Simulation summary

Within r2SCAN, VRuCoCd (space group P4mm, No. 99) is found to have a bulk elastic modulus of 181 GPa.
Within PET-OMat-S (machine-learned potential), WRu₂Al₆ (space group Fmmm, No. 69) is found to have a bulk elastic modulus of 153 GPa.
Within PET-OMat-S (machine-learned potential), TiIn₃C₃ (space group P6₃/mmc, No. 194) (on the lattice of ScIn3C3) is found to have a bulk elastic modulus of 88 GPa.
Within EAM (force field), Ag₄Au₅Cu (space group P2/m, No. 10) is found to have a bulk elastic modulus of 142 GPa.
Within PBEsol, KTiTe₂ (space group R3m, No. 160) is found to have a bulk elastic modulus of 34 GPa.
Within PBEsol, Ti₃TaCd₂C₂ (space group P3m1, No. 156) is found to have a bulk elastic modulus of 137 GPa.
KZnP (space group P6̄m2, No. 187) (on the lattice of RbZnP) was studied in r2SCAN, where its bulk elastic modulus equals 31 GPa.
Within PBEsol, Sc₂RuAu (space group Fm3̄m, No. 225) (on the lattice of Sc2RuPd) is found to have a bulk elastic modulus of 172 GPa.